compound & symmetry & system & theory & remark & highest optical phonon frequency at Γ [1/cm] \\
\hline
MgLa2S4 & Fd-3m, no. 227 & 1.5 GPa & DFT (PBEsol) & without LO-TO splitting & 308 \\
Ge4SSe2Te & Pmm2, no. 25 & - & WC & without LO-TO splitting & 227 \\